Calculations on CaZnO2 [Pmmn] ((001) in-plane biaxial strain of -2.4%) with DFT-PBEsol yield an a-axis length of 3.097 angstrom, a unit cell dimension b of 4.538 angstrom, a unit cell dimension c of 6.392 angstrom, a ρ of 5.082 g/cc, an avg. NN distance rNN of 2.155 angstrom and a minimum distance from Zn to its nearest neighbors of 2.084 angstrom.
Calculations on Au8In2Bi [P-1] ((100) in-plane biaxial strain of +1.6%) with DFT-r2SCAN yield an a-axis length of 5.095 angstrom, a unit cell dimension b of 5.812 angstrom, a unit cell dimension c of 8.145 angstrom, a ρ of 14.93 g/cc, an avg. NN distance rNN of 2.869 angstrom and a minimum distance from Au to its nearest neighbors of 2.780 angstrom.